Task: estimate the GGA-PBEsol result for orthorhombic S3SeSn2 [Imm2, No. 44] (biaxially strained by +1.5% in the (001) plane).
Answer: calculated Eg (direct) 0.664 eV

Q: What does vdW-DF2 give for rhombohedral Ag3IS [R32, No. 155]?
A: The formation energy per atom is -0.3 eV atom⁻¹.

Q: What does GGA-PBE give for rhombohedral Al3InP2Sb2 [R3m, No. 160]?
A: The atomic volume is 27 Å³/atom.

Task: estimate the GLLB-SC result for trigonal CdPbS2 [P3m1, No. 156].
Answer: calculated Eg (direct) 3.108 eV